crystal  space group  system  theory  remark  result
ordered In0.25Ga0.75Se  -  isolated sheet  PBEsol+D3(BJ)  doubtful  valence band maximum below the vacuum level 5.88 eV
AlFe4W  F-43m  neutral aluminum-on-iron antisite (Al_Fe), 24-atom cell, from the pure elements  DFT (PBEsol)  -  formation energy -0.18 eV
(010) GdSi surface  Pnma  3.8 Å film  hybrid DFT (HSE06)  -  valence band maximum below the vacuum level 2.99 eV
Al5GaNi6  Cmmm  -  DFT (r2SCAN)  -  cell length a 4.059 Å; cell parameter along the b axis 12.19 Å; c lattice constant 5.703 Å; mass per unit volume 6.552 g/cm^3; mean distance to the closest neighbouring atom 2.476 Å; shortest interatomic distance d_min 2.474 Å